With HSE, we obtain for PbMgO3 [R-3] a calculated E_gap of 2.5 eV.
With r2SCAN+rVV10, we obtain for KAgCa2Cl6 [R3] a calculated E_gap of 4.1 eV.
Calculations on PbBeO2 [C2221, No. 20] with DD-r2SCANH with spin-orbit coupling yield a calculated E_gap of 3.6 eV.
With HSE, we obtain for SrCaSi [Pnma, No. 62] a calculated E_gap of 0.8 eV.